Calculated properties

At the HSE06 level, GeMoO₄ in #12 shows a calculated E_gap of 1.3 eV.

At the HSE06 level, CdTeS₃ in #14 shows a calculated smallest direct gap of 2.76 eV and a calculated band gap including spin-orbit coupling of 2.64 eV.

At the r2SCAN level, Ru₂Fe₄Ca₃Si₆ in #12 shows a maximum on-site magnetic moment of 2.44 Bohr magnetons, a μ_0M_s of 0.00 T, a spin polarization ratio at the Fermi energy (absolute value) of 0.00 % and a magnetic energy difference ΔE = E_other − E_FM (lowest-energy other order) of -6.4 meV per magnetic atom.

According to r2SCAN, Hf2Mn3Co in R-3m has a bulk elastic modulus of 120 GPa.

According to r2SCAN, Al₂AgCr in #129 has a volume per atom of 16 Å³ per atom.

At the r2SCAN level, Pt₂NiCo in #123 shows a formation energy of -0.1 eV atom⁻¹.

According to r2SCAN, NiCoAlO4 in I-42d has a formation energy of -2.0 eV atom⁻¹.

At the PBEsol+DMFT at 600 K level, Co₂GeS₄ in #121 (double counting: following, bands: pbesol, kelvin: 600) shows a magnetic-ion character at the poorer band edge in DMFT, set to 0 if gapless or if a wide band determines the gap of 62 %.